* yttrium platinum oxide Y5Pt2O12 (C2/m): r²SCAN (remark: the magnetic order is undecided) largest atom-resolved magnetic moment 0.18 μ_B, μ_0M_s 0.05 T, modulus of the electron spin polarization P(E_F) 91 %, ferromagnetic stabilization energy relative to the lowest competing magnetic order 0.0 meV per magnetic atom